{"compound": "rearranged form of amorphous HfO2 with F, then modified (O replaced by 2 F: 3.3 per nm²)", "system": "recoil ejection of HfF from the surface, kick along the outward normal to the group HfF as a whole, which has 6 Hf-F bonds to the surface and whose Hf lies 1.82 Å below the highest atom, 1.19 nm² cell at 0 K, one trajectory after a recoil of 15.9 eV, the departing fragment being the kicked atoms with any ligands that hung on them, less any that have broken away", "method": "r2SCAN molecular dynamics", "remark": "may be off, as the trajectory didn't conserve energy well; a learned potential made the glass", "rise of the departing fragment at a time of 14.51 fs [Å]": 0.56, "rise of the departing fragment at a time of 26.91 fs [Å]": 1.00, "rise of the departing fragment at a time of 43.34 fs [Å]": 1.50, "rise of the departing fragment at a time of 65.4 fs [Å]": 2.03, "rise of the departing fragment at a time of 89.78 fs [Å]": 2.53, "rise of the departing fragment at a time of 115.8 fs [Å]": 3.02}
{"compound": "fluorinated anatase TiO2(101), with 5.2 terminal F and 5.2 bridging F per nm²", "system": "recoil ejection of TiF from the surface, kick along the outward normal to the group TiF as a whole with ligands that it shared with its neighbours, which has 5 Ti-O and 1 F-Ti bonds to the surface and whose Ti lies 2.80 Å below the highest atom, 1.16 nm² cell at 0 K, one trajectory after a recoil of 24.8 eV, the departing fragment being the kicked atoms with any ligands that hung on them, less any that have broken away", "method": "r2SCAN molecular dynamics", "rise of the departing fragment at a time of 58.51 fs [Å]": 3.51, "rise of the departing fragment at a time of 73.94 fs [Å]": 4.05, "rise of the departing fragment at a time of 89.27 fs [Å]": 4.52, "rise of the departing fragment at a time of 109.56 fs [Å]": 5.02, "rise of the departing fragment at a time of 130.07 fs [Å]": 5.52}